Computed values

crystal  case  method  remark  binding energy Eb of the hafnium 4f7/2 level with respect to the vacuum level of the surface without adsorbates (calibrated to one measured line) [eV]
non-crystalline HfO₂ carrying 6.7 fluorine atoms per nm² of surface  surface Hf atom (bonded to 3 O and 4 F, and to N of the adsorbate; 2.6 Å below the adsorbate-free surface's top heavy atom) beside intact adsorbed Hf(NMe2)4, θ = 0.84 nm⁻²  r²SCAN ΔSCF on r²SCAN+rVV10 geometries  its lab check passed, but had no case like this; one small patch, and a learned potential made the glass; the surface is metastable, as it has a lower form; its calibration, in a metal, may not carry over; less sure for a transition metal in a compound  22.49